Simulation summary

At the PBE0-D3(BJ)//ωB97X-D3(BJ) level, gaseous WCp (name: (cyclopentadienyl)tungsten) (remark: not checked against measurements; a ground state's spin is unsure) shows an anion vertical detachment energy of 0.66 eV.
At the rev-vdW-DF2 level, Al(iPr-amd) adsorbed on Cu(111) (iPr-amd: N,N'-diisopropylacetamidinate) shows a shortest bond from adsorbate Al to surface Cu of 2.44 Å, a Al-C bond length within the adsorbate of 2.36 Å, a longest C-C bond length within the adsorbate of 1.53 Å, a Al-N bond length within the adsorbate of 1.94 Å and a longest C-N bond length within the adsorbate of 1.46 Å.
According to HISS, fluorine substituting for oxygen in amorphous indium zinc oxide with In:Zn = 1:1 (at an O site originally bonded to Zn at 1.97 Å, In at 2.17 Å, In at 2.17 Å, In at 2.22 Å) (remark: a learned potential made the glass; not checked against measurements; one site in one model) has a reaction energy of filling the O vacancy (negative if favourable) (from ½F2, charge 0 when empty and +1 when filled, Fermi level at the conduction band minimum) of -5.31 eV and a reaction energy of filling the O vacancy (negative if favourable) (from ½F2, charge +2 when empty and +1 when filled, Fermi level at the conduction band minimum) of -5.07 eV.
At the r²SCAN+rVV10 level, a surface O atom (bonded to 4 Zn; 1.7 Å below the surface's top heavy atom; one of 6 alike) of hydroxylated wurtzite ZnO(0001), with 5.6 bridging OH per nm² (remark: the slab has an unscreened polarization field) shows a shortest bond length O-Zn of 1.95 Å and a longest bond length O-Zn of 2.05 Å.
At the r2SCAN level, an O atom (bonded to 2 In and 1 Ga; 3.74 Å from the defect) at an O vacancy (charge 0; the missing O was bonded to 1 Ga and 3 Zn; nearest metals Ga at 1.5 Å, Zn at 1.5 Å, Zn at 2.6 Å, Zn at 2.7 Å and Ga at 3.6 Å) in a-InGaZnO4 (remark: such values missed their lab check; a learned potential made the glass) shows a quadrupole coupling C_Q of ¹⁷O of 5.23 MHz and a field-gradient asymmetry η of 0.24.
According to transition-state theory on rev-vdW-DF2//r²SCAN+rVV10 (no better than guessing on published processes), the initial uptake of MoCl5 after the inhibitor dichlorodimethylsilane (100 Pa; a layer with a one-molecule gap in each cell wherever it stays) on bare TiN(100) versus amorphous SiO2 with 4.1 OH per nm² (precursor at 10 Pa) (remark: this method missed its lab check on sticking probabilities; first steps on ideal surfaces, not a film's selectivity; one patch of a glass that a learned potential made; the slab has a lower form; this approach missed its lab check on selectivity; uptake on SiO2 may be too low; uptake on TiN(100) may be too high) has a log10 of the uptake rate on TiN(100) over that on SiO2 (250 °C) of 2.0, a log10 of the uptake rate on TiN(100) over that on SiO2 (400 °C) of 2.5 and a log10 of the uptake rate on TiN(100) over that on SiO2 (550 °C) of 2.8.
According to ωB97X-D3(BJ), an intermediate of the gas-phase ligand exchange Pt(CH3)3Cp + AlH3 → PtH(CH3)2Cp + AlH2(CH3) (singlet, with both the old and the new bonds) has an entropy at 298 K and 1 bar relative to the separated reactants of -161.3 J/(mol K), a Pt-Al distance (additional bond between the two reactants) of 2.51 Å, a Pt-Al Mayer bond order (additional bond between the two reactants) of 0.41, a H-Al distance (additional bond between the two reactants) of 2.00 Å, a H-Al Mayer bond order (additional bond between the two reactants) of 0.15 and a total Hirshfeld charge on the first reactant's atoms of 0.12 e.
At the r²SCAN+rVV10 level, one CO molecule in organosilicate glass (SiCOH) with CH2 as a quarter of its bridges (modelled as Si32C16O48H32) (at one cell's lowest site, centred 3.36 Å from the nearest atom of the undisturbed glass, closest contact C to H 2.92 Å) (remark: not checked against measurements; the glass is a bond-switching model) shows a solution energy (from the free gas, negative if bound) of -0.30 eV and a zero-point correction to the solution energy of 0.02 eV.